Calculated properties

| Compound | Space group | Case | Theory | Remark | Result |
|---|---|---|---|---|---|
| (CH3)3CNH2_ads → (CH3)3CNH_ads + H_ads on silicon-terminated TaSi2(10-12) | - | - | r2SCAN+rVV10//rev-vdW-DF2 | the same calculation in rev-vdW-DF2 missed its lab check | ETS − EIS, with the adsorbed reactant as initial state 0.98 eV; transition-state energy relative to the gas-phase reactant -0.28 eV |
| α-Al2O3 | R-3c, #167 | Mg(Al)-C(Al) complex, charge 0, atom: O with 1 C at 1.28 Å, 1 Mg at 2.04 Å and 1 Al at 2.22 Å, 1.3 Å from the defect | r2SCAN ΔSCF | such values missed their lab check | O 1s core-level shift relative to the perfect crystal 2.22 eV; initial-state contribution to the O 1s core-level shift relative to the perfect crystal 2.19 eV; core-hole screening component of the oxygen 1s XPS chemical shift vs. the defect-free crystal 0.03 eV |
| Ir(111) with one fcc-bound O atom per four top-layer Ir atoms (2×2 periodicity) | - | F atom (bonded to Ir of the surface; F-surface Ir 2.00 Å; one of 2 alike) of reacted NF3 (split into NO (with O from the slab, with no bond to the surface) and 3 × F (on Ir)), coverage = 0.98/nm2 | r2SCAN ΔSCF on r2SCAN+rVV10 geometries | its lab check passed, but had no case like this; other products may be lower | Fermi-referenced F 1s XPS binding energy calibrated to a single measured peak 682.32 eV |
| Al(CH3)Cl2 adsorbed on Rh(111) | - | - | r2SCAN+rVV10//rev-vdW-DF2 | the same calculation in rev-vdW-DF2 missed its lab check; the slab's lower magnetic state isn't used | adsorption energy ΔE_ads (exothermic negative) -2.44 eV; formation energy relative to Al(s), CH4(g), HCl(g) and H2(g) -3.99 eV |
| gas-phase reaction SiMeCl3 + HF → SiFCl3 + CH4 | - | - | PBE0-D3(BJ) | not checked against measurements; the barrier from the reactants' complex may be much higher | enthalpy of activation at 298 K (one step, relative to separated reactants) 160.3 kJ/mol; activation entropy ΔS‡ at 298 K and 1 bar, elementary step, referenced to the isolated reactants -147 J/(mol K) |
| orthorhombic TaPd2 | Immm, #71 | c > b > a | RPBE + Boltzmann transport with electron-phonon scattering | the same calculation in r2SCAN missed its lab check on Hall coefficients for a constant mean free path; so anisotropic that a polycrystal's value can lie far from the mean | weak-field ordinary Hall coefficient at 295 K with the magnetic field along the a axis 1.96 ×10⁻¹⁰ m³/C; initial slope dρ_H/dB of the ordinary Hall resistivity for B ∥ b at 295 K (negative if electron-like) 0.393 ×10⁻¹⁰ m³/C; RH (ordinary, B → 0, B ∥ c, T = 295 K, negative if electron-like) 1.35 ×10⁻¹⁰ m³/C; ordinary Hall effect (OHE) coefficient averaged over orientations at 295 K (weak field, negative for electrons) 1.23 ×10⁻¹⁰ m³/C; phonon-limited μH at 295 K (from directional averages) 7.5 cm²/(V s) |
| N substituting for one Rh atom at a depth of 4.3 Å in Al/Rh-terminated RhAl(110) | - | nitrogen relaxes away from the ideal site | BEEF-vdW on rescaled rev-vdW-DF2 geometries | the same calculation in rev-vdW-DF2 missed its lab check on pure metals | substitution energy E_sub with NH3 gas minus 3/2 H2 as the N reservoir and solid Rh as the Rh reservoir 4.22 eV |
| SiO2 | - | recoiling Si atom, α-quartz structure, bonded to 4 O, 180-atom cell at 0 K, kicked about 3° off the line of one of its bonds, towards that neighbour, 3° from pointing at a bonded neighbour, 109° from the c axis, on a line that passes 0.1 Å from the O atom 1.6 Å ahead | r2SCAN molecular dynamics | this method missed its lab check in oxides | minimum recoil energy to leave any persistent lattice defect 28.4 eV; threshold displacement energy for Frenkel pair formation (not necessarily involving the struck atom) 28.4 eV |
| gas-phase reaction SiCl3(NEtMe) → SiCl2(NEtMe) + Cl | - | - | a collision-limit estimate on ωB97M(2)//PBE0-D3(BJ) | not checked against measurements | maximum possible log10 k∞ at 200 °C, k∞ in s⁻¹ -33.9; maximum possible log10 k∞ at 300 °C, k∞ in s⁻¹ -25.0; maximum possible log10 k∞ at 400 °C, k∞ in s⁻¹ -18.7 |
| amorphous phase of In-Ga-Zn-O with 3:1:2 cation stoichiometry | - | O atom (bonded to 2 In and 1 Ga; 2.76 Å from the defect) at interstitial H (charge +1; as a hydroxyl; nearest metals Zn at 2.5 Å, In at 2.5 Å, Zn at 2.7 Å, In at 2.8 Å and Ga at 3.5 Å) | HSE06 on r2SCAN geometries | such values missed their lab check; a learned potential made the glass; includes a lasting rearrangement of the glass | ¹⁷O quadrupolar coupling constant C_Q 5.26 MHz |
| gaseous Zr(CF3)(OMe)3 | - | - | PBE0-D3(BJ) | - | d(Zr-C), centre to ligand 2.334 Å; d(Zr-O), centre to ligand 1.906 Å; IAO charge on the central Zr 1.52 e; q(Zr) of the central atom from Bader analysis 2.54 e |
| a-GaZnO (Ga:Zn = 5:1) | - | Ga atom (neighbours O at 1.82, 1.87, 1.92 and 1.98 Å; nearest metal Ga at 2.84 Å; 1.67 Å from the defect) at an O vacancy (charge +1; the missing O was bonded to 3 Ga; nearest metals Ga at 1.7 Å, Ga at 1.7 Å, Ga at 1.9 Å, Ga at 3.2 Å and Zn at 3.3 Å) | r²SCAN | a learned potential made the glass; this form is never the stable one in HSE06 | s contribution to the local spin moment in the PAW sphere 0.031 electrons; p component of the local spin magnetization in the PAW sphere 0.030 electrons; d-orbital spin population in the atom's PAW sphere 0.013 electrons |
| gaseous [BMe2Br]2 | - | - | PBE0-D3(BJ) | - | electric dipole moment 0.08 D; highest occupied molecular orbital (HOMO) energy -7.86 eV; calculated HOMO–LUMO gap 6.93 eV; zero point energy 408.6 kJ/mol; S°_298 512 J/(mol K); harmonic vibrational frequency of the most intense IR band 1074 cm-1 |
| NiAl | Pm-3m | (5 -1 1) surface, unreconstructed, vicinal to Al-ended (100), lowest-energy edge termination in PBEsol at midway chemical potentials, whose least coordinated atom is Al with 7 neighbours, with 1 fewer Al atom per period than the crystal and its terraces would have | r2SCAN+rVV10 on rescaled PBEsol geometries | not checked against measurements | work function Φ 4.2 eV |
| F-terminated Si(111) (one F per top-layer Si atom) | - | Cl atom (in Cl3Hf; bonded to Hf; one of 3 alike) of reacted HfCl4 (split into Cl3FHf (with F from the slab, on F) and Cl (on Si)), coverage = 0.87/nm2 | HSE06 ΔSCF on r2SCAN+rVV10 geometries | its lab check passed, but had no case like this; an idealized termination; other products may be lower | Cl 2p3/2 binding energy (referenced to the vacuum level of the adsorbate-free surface, calibrated to one measured line) 205.18 eV |
| clean GaN(0001) with N adatoms | - | reaction 2 N (adatoms) → N2(g) (desorption of a group V dimer) at two adatoms in neighbouring hollows (bare N and bare N), not counting the cost of moving one adatom there from the 2×2 pattern, 1.05 nm² cell | RPBE//r2SCAN+rVV10 | not checked against measurements; a spin crossing wasn't calculated; its electronic state is in doubt | activation barrier 2.35 eV |